Relaxed structures from a DFT study of Na on Ga's site at the threading edge (a-type) dislocation in GaN (P63mc)

They can include metastable forms and reference structures, such as a clean host or a free molecule. Learned potentials proposed many of the starting structures, and made any amorphous part.

The defect in the dipole's cell (Ga339N340Na, charge -2), relaxed in r2SCAN:
680
Lattice="27.1054 0 -0.0001 1.511 27.6512 -0.0001 0 0 10.3674" pbc="T T T"
Ga 19.518 1.544 -0.001
Ga 16.188 1.606 0.001
Ga 22.855 1.596 0
Ga 12.818 1.771 0.002
Ga 26.245 1.752 0.001
Ga 2.555 1.938 0.002
Ga 9.426 1.949 0.003
Ga 5.995 2.125 0
Ga 17.881 4.288 0.001
Ga 21.159 4.275 0.001
Ga 24.461 4.349 0
Ga 14.592 4.384 0
Ga 4.121 4.737 0.004
Ga 7.866 4.756 0.006
Ga 19.52 7.012 0.002
Ga 22.716 7.033 0.001
Ga 16.334 7.075 0.001
Ga 25.907 7.143 0
Ga 13.167 7.211 0
Ga 1.944 7.351 0
Ga 10.042 7.405 0.002
Ga 17.974 9.812 0.004
Ga 21.071 9.775 0.003
Ga 24.162 9.849 0.004
Ga 14.911 9.947 0.004
Ga 27.193 10.042 0.004
Ga 11.896 10.134 0.005
Ga 3.01 10.376 0.001
Ga 8.969 10.419 0.002
Ga 19.519 12.556 0.001
Ga 22.577 12.568 0
Ga 16.5 12.703 0.001
Ga 25.588 12.76 -0.001
Ga 13.505 12.901 0.003
Ga 1.442 13.058 0.002
Ga 10.529 13.127 0.004
Ga 4.451 13.267 0.004
Ga 7.515 13.288 0.005
Ga 15.088 15.672 -0.001
Ga 12.086 15.866 0.003
Ga 2.896 15.974 0.004
Ga 9.05 16.016 0.006
Ga 5.971 16.057 0.006
Ga 1.281 18.685 0.002
Ga 10.63 18.748 0.005
Ga 4.384 18.797 0.005
Ga 7.511 18.817 0.006
N 20.571 19.942 0.037
Ga 18.963 21.081 0.027
Ga 9.12 21.544 0.002
Ga 5.901 21.562 0.002
Ga 21.03 23.678 0
Ga 17.531 23.874 0.004
Ga 4.204 24.249 0
Ga 10.81 24.229 -0.001
Ga 7.51 24.289 0.001
Ga 15.939 26.659 0.002
Ga 26.138 26.663 0
Ga 2.445 26.847 0.001
Ga 12.553 26.839 0.002
Ga 5.837 26.999 0.001
Ga 9.176 26.996 0.001
Ga 19.707 18.155 0.087
N 22.48 18.032 1.829
N 17.974 9.805 1.948
N 21.077 9.768 1.947
N 24.173 9.845 1.947
N 27.212 10.046 1.947
N 3.034 10.375 1.93
N 8.939 10.419 1.931
N 5.986 10.651 1.907
N 19.523 12.542 1.936
N 22.58 12.556 1.934
N 16.491 12.682 1.94
N 25.587 12.761 1.938
N 13.503 12.911 1.948
N 1.436 13.066 1.94
N 10.528 13.135 1.943
N 4.437 13.293 1.935
N 7.523 13.314 1.936
N 21.05 15.241 1.912
N 18.023 15.378 1.918
N 24.033 15.442 1.917
N 15.072 15.68 1.943
N 26.976 15.782 1.938
N 12.079 15.878 1.944
N 2.888 15.991 1.942
N 9.053 16.031 1.945
N 5.969 16.069 1.945
N 19.57 17.995 1.938
N 16.677 18.433 1.922
N 25.356 18.5 1.939
N 13.67 18.621 1.939
N 1.29 18.699 1.943
N 4.386 18.804 1.949
N 7.508 18.823 1.95
N 10.614 18.759 1.947
N 18.512 21.246 1.862
N 23.471 21.182 1.875
N 15.45 21.309 1.925
N 26.626 21.364 1.928
N 2.703 21.495 1.949
N 12.292 21.455 1.947
N 19.522 1.528 1.965
N 16.19 1.589 1.968
N 22.857 1.571 1.966
N 26.251 1.727 1.966
N 12.807 1.759 1.967
N 2.561 1.916 1.969
N 9.415 1.935 1.97
N 5.992 2.096 1.977
N 17.881 4.275 1.963
N 21.164 4.26 1.962
N 24.471 4.331 1.964
N 14.584 4.371 1.965
N 0.73 4.494 1.967
N 11.236 4.541 1.968
N 4.167 4.711 1.976
N 7.814 4.732 1.977
N 19.523 7.003 1.957
N 22.732 7.023 1.957
N 16.321 7.069 1.958
N 25.955 7.137 1.958
N 13.117 7.209 1.96
N 2.092 7.358 1.957
N 9.888 7.416 1.959
N 5.21 7.798 1.957
N 6.778 7.809 1.958
N 14.9 9.944 1.95
N 11.874 10.143 1.95
N 9.105 21.545 1.953
N 5.906 21.559 1.954
N 21.05 23.627 1.978
N 17.458 23.941 1.959
N 24.574 23.891 1.964
N 14.112 24.076 1.956
N 27.977 24.094 1.958
N 4.209 24.235 1.96
N 10.796 24.222 1.96
N 7.506 24.279 1.961
N 19.349 26.461 1.97
N 22.718 26.456 1.969
N 26.147 26.636 1.964
N 15.917 26.663 1.964
N 2.45 26.823 1.964
N 12.541 26.827 1.964
N 5.833 26.978 1.967
N 9.174 26.979 1.968
Ga 17.011 20.278 2.519
Ga 17.851 0.663 2.592
Ga 21.19 0.658 2.592
Ga 14.462 0.836 2.595
Ga 24.583 0.819 2.593
Ga 0.889 1.005 2.595
Ga 11.08 1.009 2.596
Ga 4.308 1.178 2.593
Ga 7.678 1.179 2.593
Ga 16.217 3.433 2.595
Ga 19.519 3.372 2.594
Ga 22.827 3.415 2.594
Ga 12.877 3.593 2.596
Ga 26.182 3.563 2.595
Ga 2.482 3.754 2.6
Ga 9.496 3.774 2.6
Ga 5.994 3.972 2.601
Ga 17.907 6.118 2.596
Ga 21.132 6.102 2.595
Ga 14.685 6.215 2.596
Ga 24.37 6.171 2.595
Ga 0.527 6.33 2.595
Ga 11.447 6.38 2.596
Ga 3.817 6.533 2.597
Ga 8.174 6.557 2.599
Ga 19.517 8.845 2.597
Ga 16.4 8.913 2.598
Ga 22.647 8.864 2.597
Ga 25.757 8.974 2.599
Ga 13.321 9.054 2.6
Ga 1.7 9.184 2.602
Ga 10.29 9.249 2.602
Ga 4.609 9.555 2.596
Ga 7.376 9.572 2.596
Ga 17.975 11.645 2.594
Ga 21.054 11.604 2.593
Ga 24.133 11.679 2.596
Ga 14.939 11.791 2.596
Ga 27.153 11.89 2.596
Ga 11.945 11.999 2.597
Ga 3.006 12.199 2.597
Ga 8.972 12.243 2.598
Ga 5.987 12.408 2.598
Ga 19.502 14.373 2.583
Ga 22.576 14.377 2.588
Ga 16.486 14.525 2.591
Ga 25.588 14.594 2.591
Ga 13.523 14.769 2.593
Ga 1.436 14.901 2.595
Ga 10.529 14.97 2.597
Ga 4.446 15.099 2.599
Ga 7.506 15.121 2.599
Ga 21 17.05 2.572
Ga 18.046 17.227 2.565
Ga 24.021 17.241 2.595
Ga 15.134 17.542 2.59
Ga 26.936 17.621 2.592
Ga 12.114 17.72 2.592
Ga 2.863 17.814 2.597
Ga 5.953 17.891 2.597
Ga 9.052 17.857 2.596
Ga 22.558 19.718 2.569
Ga 25.167 20.339 2.607
Ga 1.149 20.525 2.588
Ga 13.849 20.456 2.576
Ga 4.321 20.632 2.591
Ga 10.685 20.59 2.588
Ga 7.506 20.653 2.592
Ga 19.074 22.892 2.575
Ga 22.9 22.919 2.598
Ga 15.747 23.112 2.572
Ga 26.336 23.171 2.585
Ga 2.574 23.32 2.589
Ga 12.425 23.281 2.584
Ga 5.869 23.39 2.591
Ga 9.143 23.376 2.59
Ga 21.026 25.515 2.588
Ga 17.579 25.737 2.591
Ga 24.471 25.72 2.588
Ga 14.197 25.9 2.589
Ga 27.891 25.919 2.591
Ga 4.172 26.071 2.591
Ga 7.506 26.118 2.591
Ga 10.833 26.058 2.591
Na 20.044 19.999 2.815
N 22.369 19.806 4.34
N 17.911 6.122 4.549
N 21.127 6.107 4.549
N 14.707 6.215 4.549
N 24.347 6.176 4.548
N 0.447 6.322 4.545
N 11.529 6.367 4.546
N 3.561 6.492 4.526
N 8.435 6.514 4.527
N 19.515 8.835 4.541
N 16.4 8.899 4.542
N 22.643 8.855 4.541
N 13.335 9.035 4.542
N 25.742 8.962 4.54
N 1.663 9.163 4.537
N 10.329 9.224 4.539
N 4.538 9.539 4.508
N 7.451 9.556 4.509
N 17.965 11.622 4.534
N 21.055 11.586 4.532
N 24.142 11.663 4.534
N 14.925 11.765 4.538
N 27.163 11.87 4.536
N 11.936 11.973 4.54
N 3.004 12.19 4.528
N 8.975 12.233 4.53
N 5.988 12.37 4.518
N 19.494 14.343 4.519
N 22.59 14.358 4.519
N 16.462 14.49 4.529
N 25.605 14.575 4.527
N 13.501 14.738 4.537
N 1.45 14.884 4.533
N 10.514 14.953 4.537
N 4.454 15.079 4.533
N 7.497 15.1 4.534
N 21.042 17.019 4.485
N 17.977 17.166 4.489
N 24.02 17.246 4.516
N 15.102 17.508 4.533
N 26.946 17.603 4.53
N 12.092 17.701 4.538
N 2.87 17.802 4.538
N 9.038 17.843 4.54
N 5.951 17.881 4.54
N 16.861 20.261 4.47
N 25.151 20.339 4.548
N 1.157 20.526 4.541
N 13.798 20.452 4.536
N 4.322 20.634 4.545
N 10.663 20.589 4.544
N 7.498 20.654 4.546
N 19.125 22.984 4.54
N 15.734 23.154 4.549
N 17.845 0.697 4.56
N 21.194 0.689 4.56
N 14.46 0.87 4.558
N 24.586 0.854 4.557
N 0.89 1.039 4.559
N 11.076 1.041 4.56
N 4.313 1.214 4.564
N 7.67 1.214 4.564
N 19.519 3.392 4.556
N 22.827 3.436 4.555
N 16.216 3.454 4.556
N 12.883 3.612 4.557
N 26.176 3.585 4.556
N 2.47 3.771 4.564
N 9.507 3.787 4.565
N 5.993 4.034 4.577
N 22.898 22.95 4.563
N 26.339 23.195 4.551
N 2.576 23.342 4.552
N 12.412 23.305 4.55
N 5.867 23.407 4.552
N 9.134 23.393 4.552
N 21.025 25.561 4.564
N 17.578 25.779 4.558
N 24.476 25.759 4.555
N 14.188 25.94 4.555
N 27.895 25.957 4.554
N 4.176 26.103 4.557
N 7.503 26.143 4.557
N 10.822 26.09 4.557
N 19.751 19.859 5.002
Ga 4.883 7.716 5.092
Ga 7.109 7.733 5.094
Ga 19.547 18.035 5.112
Ga 18.49 21.162 5.105
Ga 19.518 1.543 5.184
Ga 16.187 1.608 5.184
Ga 22.854 1.593 5.184
Ga 12.814 1.776 5.187
Ga 26.245 1.753 5.185
Ga 2.555 1.94 5.186
Ga 9.423 1.952 5.186
Ga 5.994 2.127 5.184
Ga 17.881 4.287 5.185
Ga 21.159 4.274 5.185
Ga 24.461 4.348 5.183
Ga 14.592 4.384 5.184
Ga 0.708 4.508 5.182
Ga 11.26 4.549 5.182
Ga 4.121 4.737 5.188
Ga 7.865 4.757 5.189
Ga 19.521 7.011 5.186
Ga 22.716 7.032 5.185
Ga 16.334 7.073 5.185
Ga 25.907 7.142 5.184
Ga 13.165 7.208 5.184
Ga 1.944 7.351 5.184
Ga 10.041 7.405 5.186
Ga 17.973 9.806 5.188
Ga 21.071 9.772 5.187
Ga 24.162 9.847 5.188
Ga 14.907 9.938 5.189
Ga 27.193 10.04 5.189
Ga 11.895 10.132 5.189
Ga 3.01 10.376 5.184
Ga 8.967 10.418 5.185
Ga 5.988 10.576 5.174
Ga 19.516 12.548 5.184
Ga 22.576 12.564 5.186
Ga 16.486 12.68 5.187
Ga 25.589 12.757 5.185
Ga 13.5 12.898 5.185
Ga 1.441 13.057 5.185
Ga 10.526 13.125 5.188
Ga 4.45 13.267 5.188
Ga 7.513 13.287 5.189
Ga 21.034 15.271 5.177
Ga 18.022 15.397 5.187
Ga 24.023 15.452 5.18
Ga 15.074 15.668 5.177
Ga 26.978 15.768 5.181
Ga 12.077 15.864 5.186
Ga 2.895 15.974 5.188
Ga 9.045 16.015 5.19
Ga 5.968 16.056 5.19
Ga 22.412 18.142 5.17
Ga 16.708 18.432 5.161
Ga 25.335 18.485 5.161
Ga 13.678 18.609 5.182
Ga 1.282 18.687 5.185
Ga 10.614 18.749 5.188
Ga 4.383 18.797 5.189
Ga 7.505 18.817 5.189
Ga 23.364 21.11 5.17
Ga 15.444 21.304 5.174
Ga 26.612 21.362 5.194
Ga 2.698 21.499 5.186
Ga 9.104 21.547 5.187
Ga 12.289 21.457 5.184
Ga 5.903 21.564 5.187
Ga 20.994 23.651 5.18
Ga 17.488 23.929 5.187
Ga 24.554 23.91 5.179
Ga 14.123 24.092 5.18
Ga 27.967 24.119 5.183
Ga 10.799 24.237 5.183
Ga 4.207 24.254 5.184
Ga 7.507 24.293 5.185
Ga 19.339 26.48 5.181
Ga 22.71 26.473 5.179
Ga 15.926 26.676 5.188
Ga 26.139 26.663 5.184
Ga 12.546 26.848 5.185
Ga 2.447 26.851 5.185
Ga 5.837 27.002 5.185
Ga 9.173 27 5.185
Ga 19.933 19.972 6.914
N 19.521 1.528 7.149
N 22.857 1.571 7.15
N 26.251 1.728 7.15
N 17.881 4.276 7.147
N 21.163 4.261 7.146
N 24.471 4.332 7.147
N 14.584 4.372 7.149
N 19.523 7.005 7.141
N 22.732 7.026 7.141
N 16.321 7.071 7.142
N 25.954 7.139 7.142
N 13.118 7.211 7.145
N 2.091 7.359 7.141
N 9.889 7.416 7.143
N 5.209 7.798 7.141
N 6.778 7.809 7.142
N 17.975 9.81 7.133
N 21.077 9.773 7.131
N 14.902 9.948 7.136
N 24.171 9.85 7.131
N 27.211 10.049 7.131
N 11.875 10.144 7.134
N 3.034 10.375 7.113
N 8.94 10.419 7.114
N 5.986 10.651 7.091
N 19.524 12.554 7.119
N 22.576 12.57 7.119
N 16.497 12.694 7.128
N 25.584 12.769 7.124
N 13.505 12.913 7.131
N 1.436 13.065 7.124
N 10.529 13.135 7.127
N 4.437 13.293 7.119
N 7.524 13.314 7.12
N 21.044 15.275 7.096
N 18.036 15.417 7.12
N 24.025 15.466 7.11
N 15.076 15.682 7.122
N 26.978 15.782 7.122
N 12.081 15.879 7.129
N 2.888 15.99 7.126
N 9.054 16.031 7.129
N 5.969 16.069 7.129
N 19.575 18.028 7.064
N 22.471 18.158 7.095
N 16.69 18.447 7.107
N 25.374 18.498 7.102
N 13.673 18.622 7.125
N 1.294 18.698 7.126
N 4.388 18.804 7.132
N 7.509 18.823 7.134
N 10.615 18.759 7.132
N 23.439 21.142 7.125
N 18.483 21.235 7.1
N 15.453 21.304 7.13
N 26.607 21.352 7.142
N 2.698 21.492 7.138
N 9.105 21.544 7.139
N 12.29 21.456 7.136
N 5.904 21.558 7.14
N 17.476 23.92 7.147
N 24.575 23.896 7.143
N 14.114 24.075 7.141
N 27.973 24.092 7.143
N 4.207 24.234 7.145
N 10.796 24.222 7.144
N 7.506 24.278 7.146
N 26.147 26.637 7.148
N 2.45 26.823 7.148
N 12.542 26.827 7.149
N 16.19 1.589 7.151
N 12.808 1.757 7.151
N 2.561 1.916 7.153
N 9.415 1.934 7.154
N 5.992 2.096 7.161
N 0.729 4.495 7.151
N 11.237 4.541 7.152
N 4.166 4.711 7.16
N 7.814 4.732 7.161
N 21.033 23.63 7.152
N 19.347 26.461 7.152
N 22.717 26.455 7.151
N 15.922 26.656 7.151
N 5.833 26.978 7.152
N 9.174 26.979 7.152
Ga 21.023 17.093 7.747
Ga 23.999 17.304 7.736
Ga 25.078 20.312 7.747
Ga 17.849 0.662 7.776
Ga 21.189 0.658 7.774
Ga 14.465 0.832 7.78
Ga 24.583 0.819 7.777
Ga 0.888 1.005 7.779
Ga 11.081 1.008 7.78
Ga 4.308 1.177 7.777
Ga 7.678 1.179 7.778
Ga 16.217 3.433 7.779
Ga 19.519 3.372 7.778
Ga 22.827 3.416 7.778
Ga 12.878 3.592 7.78
Ga 26.182 3.563 7.779
Ga 2.481 3.754 7.784
Ga 9.496 3.774 7.785
Ga 5.994 3.972 7.785
Ga 17.907 6.119 7.78
Ga 21.132 6.103 7.779
Ga 14.685 6.215 7.78
Ga 24.37 6.173 7.779
Ga 0.526 6.331 7.779
Ga 11.447 6.38 7.78
Ga 3.816 6.534 7.781
Ga 8.174 6.557 7.783
Ga 19.518 8.847 7.781
Ga 16.401 8.915 7.783
Ga 22.647 8.867 7.781
Ga 25.755 8.977 7.783
Ga 13.322 9.057 7.784
Ga 1.699 9.186 7.785
Ga 10.291 9.249 7.786
Ga 4.609 9.555 7.78
Ga 7.377 9.572 7.78
Ga 21.054 11.61 7.777
Ga 17.979 11.651 7.779
Ga 24.13 11.687 7.779
Ga 14.943 11.798 7.782
Ga 27.15 11.895 7.779
Ga 11.947 12 7.781
Ga 3.005 12.199 7.781
Ga 8.973 12.243 7.782
Ga 5.987 12.408 7.782
Ga 19.51 14.387 7.769
Ga 22.571 14.397 7.769
Ga 16.497 14.541 7.777
Ga 25.579 14.609 7.772
Ga 13.528 14.77 7.776
Ga 1.436 14.9 7.777
Ga 10.531 14.971 7.78
Ga 4.446 15.099 7.782
Ga 7.507 15.121 7.783
Ga 18.07 17.267 7.783
Ga 15.142 17.542 7.764
Ga 26.933 17.624 7.769
Ga 12.117 17.72 7.777
Ga 2.863 17.815 7.778
Ga 5.954 17.891 7.781
Ga 9.053 17.857 7.781
Ga 22.024 19.97 7.767
Ga 16.987 20.268 7.788
Ga 1.133 20.521 7.774
Ga 13.846 20.455 7.772
Ga 4.317 20.631 7.777
Ga 10.685 20.59 7.777
Ga 7.505 20.652 7.778
Ga 19.122 22.892 7.784
Ga 22.904 22.912 7.752
Ga 15.753 23.115 7.76
Ga 26.327 23.161 7.767
Ga 2.571 23.318 7.772
Ga 12.427 23.282 7.771
Ga 5.869 23.39 7.775
Ga 9.143 23.377 7.775
Ga 21.026 25.519 7.766
Ga 17.585 25.724 7.78
Ga 24.471 25.72 7.771
Ga 14.199 25.899 7.776
Ga 27.889 25.917 7.775
Ga 4.171 26.07 7.776
Ga 7.506 26.118 7.776
Ga 10.833 26.058 7.776
N 17.845 0.696 9.744
N 21.197 0.695 9.742
N 14.465 0.858 9.742
N 24.586 0.854 9.74
N 0.889 1.036 9.743
N 11.08 1.035 9.744
N 4.313 1.212 9.748
N 7.672 1.211 9.748
N 19.518 3.393 9.739
N 22.828 3.439 9.739
N 16.216 3.453 9.74
N 12.885 3.608 9.741
N 26.177 3.585 9.74
N 2.47 3.77 9.748
N 9.509 3.785 9.749
N 17.911 6.123 9.733
N 21.127 6.109 9.733
N 14.708 6.216 9.733
N 24.347 6.177 9.732
N 0.447 6.322 9.729
N 11.531 6.367 9.73
N 3.561 6.492 9.71
N 8.435 6.514 9.711
N 19.515 8.838 9.725
N 16.402 8.903 9.726
N 22.642 8.857 9.724
N 13.338 9.04 9.726
N 25.742 8.963 9.723
N 1.663 9.164 9.72
N 10.331 9.224 9.723
N 4.538 9.539 9.692
N 7.452 9.556 9.693
N 17.969 11.629 9.718
N 21.056 11.59 9.716
N 24.142 11.666 9.716
N 14.937 11.779 9.722
N 27.163 11.873 9.719
N 11.94 11.976 9.724
N 3.005 12.19 9.712
N 8.978 12.234 9.714
N 5.989 12.371 9.702
N 19.505 14.35 9.7
N 22.591 14.365 9.7
N 16.496 14.527 9.713
N 25.604 14.583 9.71
N 13.515 14.743 9.721
N 1.451 14.885 9.716
N 10.521 14.956 9.721
N 4.456 15.08 9.716
N 7.5 15.102 9.718
N 21.05 17.027 9.657
N 18.124 17.267 9.708
N 24.04 17.266 9.669
N 15.15 17.511 9.709
N 26.944 17.608 9.715
N 12.117 17.705 9.723
N 2.869 17.803 9.722
N 9.048 17.846 9.725
N 5.954 17.883 9.724
N 21.935 19.889 9.743
N 17.123 20.242 9.727
N 25.013 20.304 9.708
N 13.888 20.45 9.727
N 28.217 20.521 9.729
N 4.31 20.634 9.731
N 10.694 20.589 9.731
N 7.504 20.655 9.731
N 19.226 22.959 9.737
N 22.887 22.964 9.727
N 15.774 23.136 9.728
N 26.319 23.183 9.735
N 2.568 23.338 9.736
N 12.43 23.298 9.734
N 5.867 23.405 9.736
N 9.141 23.39 9.736
N 21.037 25.578 9.746
N 17.597 25.746 9.744
N 24.475 25.759 9.74
N 14.199 25.925 9.74
N 27.891 25.949 9.739
N 4.174 26.099 9.741
N 7.505 26.14 9.741
N 10.828 26.084 9.741
N 5.994 4.032 9.761
Ga 4.884 7.716 10.275
Ga 7.11 7.733 10.278
Ga 22.453 18.096 10.293
Ga 23.295 21.134 10.324
Ga 26.539 21.341 10.346
Ga 0.708 4.508 10.365
Ga 11.262 4.548 10.366
Ga 5.989 10.577 10.358
Ga 21.038 15.28 10.36
Ga 18.065 15.45 10.363
Ga 24.024 15.458 10.352
Ga 26.981 15.768 10.364
Ga 16.759 18.421 10.362
Ga 25.342 18.478 10.362
Ga 13.715 18.606 10.366
Ga 15.593 21.28 10.357
Ga 12.341 21.447 10.365
Ga 2.675 21.495 10.366
Ga 24.547 23.911 10.365
Ga 14.148 24.072 10.364
Ga 27.957 24.108 10.366
Ga 19.343 26.478 10.365
Ga 22.714 26.483 10.364
